DFT results

orthorhombic RbBe3ZnPAs2 [#25] | PBEsol | CBM effective mass: 0.25 m0
tetragonal LiCaBN2 [#119] | r2SCAN | CBM effective mass: 0.54 m0
InAlTe2 [C2/m] | HSE06 | CBM effective mass: 0.34 m0
monoclinic GaAl3Sb3As [#6] | r2SCAN | CBM effective mass: 0.09 m0
Mg5STe4 [R3m] | PBEsol+U | CBM effective mass: 0.22 m0
monoclinic Pb6STe5 [#12] | optB88-vdW (remark: doubtful) | CBM effective mass: 0.14 m0
orthorhombic Si3Ge2Sn [#44] | HISS | CBM effective mass: 0.27 m0
MgCdSn2P4 [I-4] | PBEsol | CBM effective mass: 0.09 m0